Calculated properties

According to r²SCAN+rVV10 shifted to the HSE06 gap, monoclinic Ca1 I4 Yb1 (#10) has a refractive index n (λ → ∞) of 1.90, an electronic dielectric constant of 3.59, a n(589 nm) of 1.95, a birefringence in the long-wavelength limit of 0.052, a birefringence at a wavelength of 589 nm of 0.074 and an Abbe no. of 18.